r²SCAN+rVV10 gives the Pm-3m ScPd3(110)/Pm-3m Rb3AuO(110) interface a d_min (film–substrate) of 1.88 Å and an interface dipole potential step ΔV of 3.00 eV. r²SCAN+rVV10 with HSE06 band edges predicts that F-43m GaAs(110) on I-42d CuGaSe2(110) (remark: this method missed its lab check) has a conduction-band offset (GaAs minus CuGaSe2) of 0.29 eV. r²SCAN+rVV10 predicts that Immm Ti3B4(001) on Cmcm TiSi2(010) has a d_min (film–substrate) of 2.36 Å. r²SCAN with HSE06 band edges gives MoPt/HfO2 (remark: a learned potential made the glass; doubtful) a φ_Bp of 3.621 eV. r²SCAN+rVV10 predicts that Pm-3m TmAu(110) on P-6m2 InSe(0001) has a d_min (film–substrate) of 2.66 Å and an interface dipole potential step ΔV of -1.91 eV. r²SCAN with hybrid band edges gives amorphous Zr0.9Al0.1O1.95 on 3C-SiC (remark: a learned potential made the glass; this method failed its lab check) a conduction-band offset (Zr0.9Al0.1O1.95 minus 3C-SiC) of 2.302 eV and a valence-band offset (3C-SiC minus Zr0.9Al0.1O1.95) of 1.122 eV. r²SCAN+rVV10 gives Pd(001) on SrMoO3(110) (cubic perovskite structure) an interface separation energy of 2.10 J/m^2, a min(W_sep, 2γ_metal) of 2.10 J/m^2, a wetting angle of 90 ° and an equilibrium interface separation d_eq of 1.64 Å. r²SCAN+rVV10 gives the interface between Re(0001) and ZrO2-terminated cubic perovskite-structured BaZrO3(001) an equilibrium interface separation d_eq of 2.27 Å.